Crystal; Case; Theory; Remark; Result
(0001) surface of β-Si3N4 bearing 6.0 NH2 and 6.0 NH per square nanometer; "band of the rock of CH3 bonded to N (the 3rd highest in wavenumber of 3 such; 4 modes per cell) at the reacting site after the step N-H* + SiMe2(NMe2)2 → N-SiMe(NMe2)2* + CH4, A_cell = 1.5 nm²"; GGA-PBEsol; "not checked against measurements; the product may have lower forms; rough, from few k-points"; sum of the two in-plane components of the infrared intensity per cell 2.7 km/mol
gas-phase reaction of Rh(CH2CHCH2)(CO)2 with CH3CH2I giving the oxidative-addition product Rh(CH2CHCH2)(C2H5)I(CO)2; -; ωB97M-V//ωB97X-D3(BJ); this method missed its lab check on transition metals' reaction enthalpies; "reaction enthalpy ΔH_r (298 K) -20.4 kJ mol⁻¹; Gibbs free energy of reaction at 100 °C and 1 bar 48.8 kJ mol⁻¹; Gibbs free energy of reaction at 200 °C and 1 bar 67.6 kJ mol⁻¹; Gibbs free energy of reaction at 300 °C and 1 bar 86.2 kJ mol⁻¹; Gibbs free energy of reaction at 400 °C and 1 bar 104.7 kJ mol⁻¹"